Computed values

Compound; Symmetry; System; Theory; Remark; Result
monoclinic HfO2; P21/c; In on Hf's site next to interstitial Cu, charge -1, spin 1/2, about C1 symmetry, nucleus: Cu with 3 O at 1.96 to 2.27 Å, 1 In at 2.58 Å and 3 Hf at 2.58 to 2.76 Å, part of the defect and with the most spin; HSE06; "not checked against measurements; this charge is never the stable one"; "quadrupole coupling eQVzz/h of ⁶³Cu -45.9 MHz; field-gradient asymmetry η 0.45"
low quartz (SiO2); -; Hf–Cu complex (Hf_Si–Cu_i), charge 0, spin 1/2, about C1 symmetry, nucleus: Cu with 2 O at 2.14 to 2.17 Å and 1 Hf at 2.61 Å, part of the defect and with the most spin; DD-PBE0 on HSE06 geometries; "not checked against measurements; this charge is never the stable one"; quadrupole coupling eQVzz/h of ⁶³Cu 23.8 MHz